With RPBE, we obtain for the (110) surface plane of Sr₂CoN₂ in I4/mmm an adsorption energy of H by RPBE of -0.82 eV. With RPBE, we obtain for the (100) surface plane of arsenopyrite-type rhodium diantimonide an adsorption energy of H by RPBE of 0.00 eV, an adsorption energy of CO by RPBE of -1.134 eV and an adsorption energy of H less that of CO by RPBE of 1.13 eV. With RPBE, we obtain for the (121) surface of Ni4Ir in I4/m an adsorption energy of H by RPBE of -0.46 eV, an adsorption energy of OH by RPBE of 0.14 eV and an adsorption energy of H less that of OH by RPBE of -0.60 eV. Calculations on the (100) surface plane of Pt₅Ge₂ in C2/c with RPBE yield an adsorption energy of H by RPBE of -0.13 eV, an adsorption energy of S by RPBE of -0.457 eV and an adsorption energy of H less that of S by RPBE of 0.33 eV. With RPBE, we obtain for the (010) surface plane of DyPdGa₂ in Cmcm an adsorption energy of H by RPBE of 0.01 eV, an adsorption energy of S by RPBE of -1.87 eV and an adsorption energy of H less that of S by RPBE of 1.88 eV. With RPBE, we obtain for the (010) surface plane of Hf₃CBi in Cmcm (remark: relaxed again to a b axis 10% longer than its try's) an adsorption energy of H by RPBE of -0.694 eV. Calculations on the (112̄1) surface plane of ZrOsGe in P6̄2m with RPBE yield an adsorption energy of H by RPBE of -1.05 eV. With RPBE, we obtain for the (110) surface plane of Heusler Fe₂MnGe (remark: relaxed again into space group I4/mmm) an adsorption energy of H by RPBE of -0.73 eV, an adsorption energy of CH3 by RPBE of 0.54 eV and an adsorption energy of H less that of CH3 by RPBE of -1.27 eV. With RPBE, we obtain for the (101̄) surface plane of Ta₂NbC₂ in C2/c an adsorption energy of H by RPBE of -0.926 eV. Calculations on the (110) surface plane of RhSn₂ in I4/mcm with RPBE yield an adsorption energy of H by RPBE of 0.00 eV, an adsorption energy of OH by RPBE of 0.29 eV and an adsorption energy of H less that of OH by RPBE of -0.29 eV. Calculations on the (110) surface of CeNi2Cu2Al in Cmmm (slab: large) with RPBE yield an adsorption energy of H by RPBE of -0.65 eV, an adsorption energy of OH by RPBE of -1.64 eV and an adsorption energy of H less that of OH by RPBE of 0.98 eV. Calculations on the (110) surface plane of Fe₃PtSb₈ in P2/m with RPBE yield an adsorption energy of H by RPBE of 0.03 eV, an adsorption energy of OH by RPBE of 0.29 eV and an adsorption energy of H less that of OH by RPBE of -0.26 eV. Calculations on the (0001) surface plane of MoPd₄ in R3̄m with RPBE yield an adsorption energy of H by RPBE of -0.41 eV, an adsorption energy of S by RPBE of -1.069 eV and an adsorption energy of H less that of S by RPBE of 0.66 eV. With RPBE, we obtain for the (10-10) surface of Ti2SiN in P63/mmc an adsorption energy of H by RPBE of -0.11 eV, an adsorption energy of S by RPBE of -1.61 eV and an adsorption energy of H less that of S by RPBE of 1.51 eV. Calculations on the (110) surface plane of In₃PTe₃ in Pmn2₁ with RPBE (remark: relaxed again to a volume 11% larger than its try's) yield an adsorption energy of H by RPBE of 0.32 eV. With RPBE, we obtain for the (001) surface plane of Nb₃Te₂ in I4/mmm an adsorption energy of H by RPBE of 0.29 eV. Calculations on the (010) surface plane of Ga₅P₃Te₃ in Pc with RPBE (remark: relaxed again to a volume 8% larger than its try's) yield an adsorption energy of H by RPBE of 0.21 eV. With RPBE, we obtain for the (101̄0) surface plane of Nb₅CuSn₃ in P6₃/mcm an adsorption energy of H by RPBE of -0.84 eV, an adsorption energy of OH by RPBE of -1.26 eV and an adsorption energy of H less that of OH by RPBE of 0.42 eV. With RPBE, we obtain for the (102) surface plane of Zn₃BeSe₄ in I4̄2m an adsorption energy of H by RPBE of 1.89 eV. With RPBE, we obtain for Zr₂PtSi₂ in Immm an adsorption energy of H by RPBE of -0.38 eV. With RPBE, we obtain for the (111̄) surface plane of K₂SnS₂ in P2₁/c (remark: relaxed again to a b axis 9% longer than its try's) an adsorption energy of H by RPBE of 0.98 eV. With RPBE, we obtain for magnesium germanium arsenide in I4̄2d (remark: −0.10 eV on another face) an adsorption energy of H by RPBE of 0.16 eV. Calculations on the (001) surface of Pd6B in C2/c with RPBE yield an adsorption energy of H by RPBE of -0.33 eV. With RPBE, we obtain for the (021) surface of NaZr3N4 in Cmmm an adsorption energy of H by RPBE of -0.10 eV, an adsorption energy of N by RPBE of 0.80 eV and an adsorption energy of H less that of N by RPBE of -0.91 eV.